aqueous reaction H2SO4 + Sn(OH)2(CH3)(OSn(OH)2(CH3)) → Sn(OH)3(CH3) + Sn(OH)2(CH3)(OS(O)2(OH)), undissociated molecules at 1 mol/L in pure water, no explicit solvent by r²SCAN-D4/SMD//B3LYP-D4 (remark: checked against only a few measurements) => Gibbs energy of reaction at 25 °C -41.6 kJ/mol
aqueous reaction H2O + H8OSi4 (SMILES O[SiH]1[SiH2][SiH2][SiH2]1) → SiH(OH)2(SiH2SiH2SiH3), undissociated molecules at 1 mol/L in pure water, no explicit solvent by LC-ωPBE-D3(BJ)/SMD//B3LYP-D4 (remark: checked against only a few measurements) => Gibbs energy of reaction at 25 °C -122.1 kJ/mol
aqueous reaction Si(NH2)3(NHSi(NH2)3) + H3PO4 → Si(NH2)4 + Si(NH2)3(OP(O)(OH)2), undissociated molecules at 1 mol/L in pure water, no explicit solvent by r²SCAN-D4/SMD//B3LYP-D4 (remark: checked against only a few measurements) => Gibbs energy of reaction at 25 °C -83.8 kJ/mol
H2O + Si(OH)3(OGe(OH)3) → Si(OH)4 + Ge(OH)4 (in water), undissociated molecules at 1 mol/L in pure water, no explicit solvent by ωB97M-V/C-PCM//B3LYP-D4 (remark: checked against only a few measurements) => Gibbs energy of reaction at 25 °C 0.0 kJ/mol
the aqueous reaction HF + SiHCl(SiH3)2 → HCl + SiHF(SiH3)2, undissociated molecules at 1 mol/L in pure water, no explicit solvent by LC-ωPBE-D3(BJ)/SMD//B3LYP-D4 (remark: checked against only a few measurements; the continuum hydrates HF too weakly) => Gibbs energy of reaction at 25 °C -12.8 kJ/mol
reaction of H2O2 with GeCl3(OGeH3) in water to give GeCl3(OOH) and GeH3(OH), undissociated molecules at 1 mol/L in pure water, no explicit solvent by LC-ωPBE-D3(BJ)/SMD//B3LYP-D4 (remark: checked against only a few measurements) => Gibbs energy of reaction at 25 °C 35.3 kJ/mol
reaction of H2O2 with SiH(SiH3)3 in water to give SiH(OOH)(SiH3)2 and SiH4, undissociated molecules at 1 mol/L in pure water, no explicit solvent by r²SCAN-D4/SMD//B3LYP-D4 (remark: checked against only a few measurements) => Gibbs energy of reaction at 25 °C -40.2 kJ/mol
reaction of H3PO4 with GeH2(OH)(SiH3) in water to give H2O and P(O)(OH)2(OGeH2SiH3), undissociated molecules at 1 mol/L in pure water, no explicit solvent by PBE0-D3(BJ)/SMD//B3LYP-D4 (remark: checked against only a few measurements) => Gibbs energy of reaction at 25 °C -12.8 kJ/mol
the aqueous reaction SiF(OSiH3)3 + NH2OH → SiF(ONH2)(OSiH3)2 + SiH3(OH), undissociated molecules at 1 mol/L in pure water, no explicit solvent by PBE0-D3(BJ)/SMD//B3LYP-D4 (remark: checked against only a few measurements) => Gibbs energy of reaction at 25 °C 22.7 kJ/mol
the aqueous reaction H2O + GeH(OH)(SiH3)2 → GeH(OH)2(SiH3) + SiH4, undissociated molecules at 1 mol/L in pure water, no explicit solvent by DLPNO-CCSD(T)/CBS//B3LYP-D4 plus ωB97M-V/SMD solvation (remark: checked against only a few measurements) => Gibbs energy of reaction at 25 °C -26.7 kJ/mol
the aqueous reaction H8F2O5Si5 (SMILES F[Si]1(F)O[SiH2]O[SiH2]O[SiH2]O[SiH2]O1) + H2O → SiF2(OH)(OSiH2OSiH2OSiH2OSiH2OH), undissociated molecules at 1 mol/L in pure water, no explicit solvent by DLPNO-CCSD(T)/CBS//B3LYP-D4 plus ωB97M-V/SMD solvation (remark: checked against only a few measurements) => Gibbs energy of reaction at 25 °C 27.0 kJ/mol
the aqueous reaction SiHF(GeH3)2 + H2O → SiHF(OH)(GeH3) + GeH4, undissociated molecules at 1 mol/L in pure water, no explicit solvent by r²SCAN-D4/SMD//B3LYP-D4 (remark: checked against only a few measurements) => Gibbs energy of reaction at 25 °C -93.3 kJ/mol
the aqueous reaction H3PO4 + Si2H6 → P(O)(OH)2(OSiH3) + SiH4, undissociated molecules at 1 mol/L in pure water, no explicit solvent by r²SCAN-D4/SMD//B3LYP-D4 (remark: checked against only a few measurements) => Gibbs energy of reaction at 25 °C -70.9 kJ/mol
reaction of Br2 with Ge(OH)2(SiH3)2 in water to give GeBr(OH)2(SiH3) and SiH3Br, undissociated molecules at 1 mol/L in pure water, no explicit solvent by r²SCAN-D4/SMD//B3LYP-D4 (remark: checked against only a few measurements) => Gibbs energy of reaction at 25 °C -274.1 kJ/mol
reaction of HF with SiH(SiH3)3 in water to give SiF(SiH3)3 and H2, undissociated molecules at 1 mol/L in pure water, no explicit solvent by r²SCAN-D4/SMD//B3LYP-D4 (remark: checked against only a few measurements; the continuum hydrates HF too weakly) => Gibbs energy of reaction at 25 °C -70.6 kJ/mol
the aqueous reaction HF + Ge(OH)(GeH3)(SiH3)2 → GeH4 + GeF(OH)(SiH3)2, undissociated molecules at 1 mol/L in pure water, no explicit solvent by r²SCAN-D4/SMD//B3LYP-D4 (remark: checked against only a few measurements; the continuum hydrates HF too weakly) => Gibbs energy of reaction at 25 °C -39.2 kJ/mol
reaction of HF with GeH(GeH3)2(SiH3) in water to give GeHF(GeH3)2 and SiH4, undissociated molecules at 1 mol/L in pure water, no explicit solvent by LC-ωPBE-D3(BJ)/SMD//B3LYP-D4 (remark: checked against only a few measurements; the continuum hydrates HF too weakly) => Gibbs energy of reaction at 25 °C -21.5 kJ/mol
reaction of H2O with GeCl(OH)2(OGeH3) in water to give GeH3(OH) and GeCl(OH)3, undissociated molecules at 1 mol/L in pure water, no explicit solvent by LC-ωPBE-D3(BJ)/SMD//B3LYP-D4 (remark: checked against only a few measurements) => Gibbs energy of reaction at 25 °C -0.6 kJ/mol
aqueous reaction HF + H14Si9 (SMILES [SiH2]1[SiH]2[SiH2][SiH]3[SiH2][SiH]1[SiH2][SiH]3[SiH2]2) → H15FSi9 (SMILES F[SiH]1[SiH2][SiH]2[SiH2][SiH]([SiH3])[SiH2][SiH]1[SiH2]2), undissociated molecules at 1 mol/L in pure water, no explicit solvent by r²SCAN-D4/SMD//B3LYP-D4 (remark: checked against only a few measurements; the continuum hydrates HF too weakly) => Gibbs energy of reaction at 25 °C -63.9 kJ/mol
HF + Si(OH)3(OGa(OH)2(H2O)) → Si(OH)4 + GaF(OH)2(H2O) (in water), undissociated molecules at 1 mol/L in pure water, no explicit solvent by LC-ωPBE-D3(BJ)/SMD//B3LYP-D4 (remark: checked against only a few measurements; the continuum hydrates HF too weakly) => Gibbs energy of reaction at 25 °C -29.7 kJ/mol
reaction of SiF(SiH3)3 with H2O2 in water to give SiF(SiH3)2(OSiH3) and H2O, undissociated molecules at 1 mol/L in pure water, no explicit solvent by LC-ωPBE-D3(BJ)/SMD//B3LYP-D4 (remark: checked against only a few measurements) => Gibbs energy of reaction at 25 °C -506.5 kJ/mol
the aqueous reaction H2O2 + Si(OH)(GeH3)2(SiH3) → H2O + Si(OH)(GeH3)2(OSiH3), undissociated molecules at 1 mol/L in pure water, no explicit solvent by DLPNO-CCSD(T)/CBS//B3LYP-D4 plus ωB97M-V/SMD solvation (remark: checked against only a few measurements) => Gibbs energy of reaction at 25 °C -526.8 kJ/mol
H3PO4 + B(OH)2(NHSiH3) → SiH3(NH2) + P(O)(OH)2(OB(OH)2) in aqueous solution, undissociated molecules at 1 mol/L in pure water, no explicit solvent by DLPNO-CCSD(T)/CBS//B3LYP-D4 plus ωB97M-V/SMD solvation (remark: checked against only a few measurements) => Gibbs energy of reaction at 25 °C -8.1 kJ/mol
aqueous reaction Si(OH)2(NH2)(N(SiH3)2) + H3PO4 → Si(OH)2(NH2)(OP(O)(OH)2) + SiH3(NHSiH3), undissociated molecules at 1 mol/L in pure water, no explicit solvent by LC-ωPBE-D3(BJ)/SMD//B3LYP-D4 (remark: checked against only a few measurements) => Gibbs energy of reaction at 25 °C -45.0 kJ/mol
reaction of Br2 with InCl2(PH2)(H2O) in water to give PH2Br and InBrCl2(H2O), undissociated molecules at 1 mol/L in pure water, no explicit solvent by LC-ωPBE-D3(BJ)/SMD//B3LYP-D4 (remark: checked against only a few measurements) => Gibbs energy of reaction at 25 °C -183.1 kJ/mol
HBr + Ti(OH)3(NHTi(OH)3) → Ti(OH)3(NH2) + TiBr(OH)3 (in water), undissociated molecules at 1 mol/L in pure water, no explicit solvent by LC-ωPBE-D3(BJ)/SMD//B3LYP-D4 (remark: checked against only a few measurements) => Gibbs energy of reaction at 25 °C -108.4 kJ/mol
the aqueous reaction H2O2 + Sn(OH)3(OIn(OH)2(H2O)) → Sn(OH)3(OOH) + In(OH)3(H2O), undissociated molecules at 1 mol/L in pure water, no explicit solvent by r²SCAN-D4/SMD//B3LYP-D4 (remark: checked against only a few measurements) => Gibbs energy of reaction at 25 °C 17.8 kJ/mol
the aqueous reaction Si(NH2)2(NHSiH3)2 + H2O → NH3 + Si(OH)(NH2)(NHSiH3)2, undissociated molecules at 1 mol/L in pure water, no explicit solvent by DLPNO-CCSD(T)/CBS//B3LYP-D4 plus ωB97M-V/SMD solvation (remark: checked against only a few measurements) => Gibbs energy of reaction at 25 °C -48.9 kJ/mol
aqueous process that converts HF + Y(OH)2(OYF(OH)(H2O))(H2O) to YF2(OH)(H2O) + Y(OH)3(H2O), undissociated molecules at 1 mol/L in pure water, no explicit solvent by ωB97M-V/SMD//B3LYP-D4 (remark: checked against only a few measurements; the continuum hydrates HF too weakly) => Gibbs energy of reaction at 25 °C -32.6 kJ/mol, electronic energy of reaction -14.5 kJ/mol
reaction of H2O with Te(GeH3)(GeH2OH) in water to give TeH(GeH3) and GeH2(OH)2, undissociated molecules at 1 mol/L in pure water, no explicit solvent by DLPNO-CCSD(T)/CBS//B3LYP-D4 plus ωB97M-V/SMD solvation (remark: checked against only a few measurements) => Gibbs energy of reaction at 25 °C 22.8 kJ/mol
reaction of H2O2 with SiH2(SiH3)2 in water to give H2O and SiH2(SiH3)(OSiH3), undissociated molecules at 1 mol/L in pure water, no explicit solvent by DLPNO-CCSD(T)/CBS//B3LYP-D4 plus ωB97M-V/SMD solvation (remark: checked against only a few measurements) => Gibbs energy of reaction at 25 °C -498.5 kJ/mol
H2O + Si(OH)3(OBF(OH)) → BF(OH)2 + Si(OH)4 (in water), undissociated molecules at 1 mol/L in pure water, no explicit solvent by PBE0-D3(BJ)/SMD//B3LYP-D4 (remark: checked against only a few measurements) => Gibbs energy of reaction at 25 °C -11.1 kJ/mol